DFT results

With r2SCAN on HSE06 geometries, we obtain for a phosphorus-on-oxygen substitution (P_O) in alpha-quartz SiO2 (charge 0, spin 1/2, about C1 symmetry, nucleus: P with 2 Si at 2.16 to 2.17 Å, part of the defect and with the most spin) a net spin on the atom (in its Voronoi cell) of 0.784 electrons. With PBEsol on HSE06 geometries, we obtain for interstitial hydrogen (H_i) in Si (charge 0, spin 1/2, about D3d symmetry, nucleus: Si with 1 H at 1.62 Å and 3 Si at 2.32 Å, with the most spin, mean of 2 alike) (remark: this charge is never the stable one; probably depends on the cell's size) a net spin on the atom (in its Voronoi cell) of 0.115 electrons. Calculations on a boron-on-silicon substitution neighboring a nitrogen-site vacancy (B_Si–V_N) in beta-Si3N4 (P63/m) (charge -1, spin 1/2, on the N site with 3 Si at a mean 1.73 Å, about Cs symmetry, nucleus: Si with 3 N at 1.81 to 1.83 Å, with the most spin, mean of 2 alike) with PBEsol on HSE06 geometries (remark: this charge is never the stable one) yield a net spin on the atom (in its Voronoi cell) of 0.276 electrons. With hybrid DFT (HSE06), we obtain for a gallium self-interstitial (Ga_i) in Ga1 In1 O4 Zn1 (P2/m) (Ga and Zn ordered in rows, charge +2, spin 1/2, about Cs symmetry, nucleus: Zn with 5 O at 1.93 to 2.14 Å, 4.81 Å from the atom with the most spin, mean of 2 alike) (remark: this charge is never the stable one) a net spin on the atom (in its Voronoi cell) of 0.005 electrons, a net s spin on the atom (in its PAW sphere) of 0.002 electrons, a net p spin on the atom (in its PAW sphere) of 0.001 electrons and a net d spin on the atom (in its PAW sphere) of 0.001 electrons. With r2SCAN on HSE06 geometries, we obtain for a boron-on-carbon substitution (B_C) in zincblende SiC (3C polytype, charge 0, spin 1/2, about C1 symmetry, nucleus: C with 4 Si at 1.88 to 1.91 Å, 3.04 Å from the atom with the most spin) a net spin on the atom (in its Voronoi cell) of 0.055 electrons. Calculations on Cu on Hf's site in HfZrO4 (Pc) (polar orthorhombic phase, Hf and Zr in alternate (001) planes, charge 0, spin 3/2, about C1 symmetry, nucleus: Zr with 7 O at 2.03 to 2.29 Å, 3.62 Å from the atom with the most spin) with r2SCAN on HSE06 geometries (remark: a lower, rearranged state exists) yield a net spin on the atom (in its Voronoi cell) of 0.005 electrons. With r2SCAN on HSE06 geometries, we obtain for antisite arsenic on the gallium sublattice (As_Ga) in As1 Ga1 (charge +1, spin 1/2, about Td symmetry, nucleus: Ga with 4 As at 2.44 to 2.47 Å, 2.47 Å from the atom with the most spin, mean of 12 alike) a net spin on the atom (in its Voronoi cell) of 0.005 electrons. With r2SCAN on HSE06 geometries, we obtain for a phosphorus-on-silicon substitution (P_Si) in N2 O1 Si2 (Cmc21) (charge -2, spin 1/2, about C1 symmetry, nucleus: Si with 1 O at 1.63 Å and 3 N at 1.72 to 1.76 Å, 3.13 Å from the atom with the most spin) (remark: this charge is never the stable one) a net spin on the atom (in its Voronoi cell) of 0.007 electrons. Calculations on a vacancy of P in zinc-blende InP (F-43m) (charge 0, spin 1/2, about D2d symmetry, nucleus: In with 4 P at 2.56 to 2.57 Å, 4.33 Å from the atom with the most spin, mean of 8 alike) with hybrid DFT (HSE06) (remark: this charge is never the stable one; a mean over unlike nuclei or directions) yield a net spin on the atom (in its Voronoi cell) of 0.009 electrons, a net s spin on the atom (in its PAW sphere) of 0.003 electrons, a net p spin on the atom (in its PAW sphere) of 0.006 electrons and a net d spin on the atom (in its PAW sphere) of 0.002 electrons. Calculations on a vacancy of Si next to interstitial H in zinc-blende SiGe (F-43m) (an ordered alloy, charge 0, spin 1/2, about Cs symmetry, nucleus: Si with 4 Ge at 2.40 to 2.41 Å, 6.08 Å from the atom with the most spin, mean of 2 alike) with r2SCAN on HSE06 geometries yield a net spin on the atom (in its Voronoi cell) of 0.020 electrons. Calculations on interstitial Ni in wurtzite GaN (P63mc) (charge +1, spin 1/2, about Cs symmetry, nucleus: Ni with 3 N at 1.92 to 1.98 Å and 6 Ga at 2.31 to 2.46 Å, part of the defect and with the most spin) with DD-PBE0 on HSE06 geometries yield a net spin on the atom (in its Voronoi cell) of 0.836 electrons. Calculations on an aluminum-on-hafnium substitution neighboring an oxygen-site vacancy (Al_Hf–V_O) in baddeleyite-type HfO2 (charge +2, spin 1/2, on the O site with 3 Hf at a mean 2.08 Å, about C1 symmetry, nucleus: Hf with 7 O at 2.03 to 2.26 Å, 4.32 Å from the atom with the most spin) with hybrid DFT (HSE06) yield a net spin on the atom (in its Voronoi cell) of 0.003 electrons, a net p spin on the atom (in its PAW sphere) of 0.001 electrons and a net d spin on the atom (in its PAW sphere) of 0.002 electrons.